{"formula": "Nb5Pd2", "sg": "No. 139", "xc": "PET-OMat-S (machine-learned potential)", "formation energy from the elements [eV atom⁻¹]": -0.18}
{"formula": "Sc2TiSnN", "sg": "No. 123", "case": "point defect Fe_Sn, 25% Fe substitution", "xc": "GGA-PBEsol", "DOS near E_F (about ±0.4 eV) [states/eV per atom]": 0.649}
{"formula": "ScFe4Al8", "sg": "No. 139", "case": "neutral point defect Sc_Fe, 26-atom cell, μ_i = μ_i(pure element)", "xc": "r²SCAN", "E_form [eV]": 2.02}
{"formula": "MgBeZn2O4", "sg": "No. 121", "xc": "GGA-PBEsol", "median ħω of optical transitions [eV]": 9.018}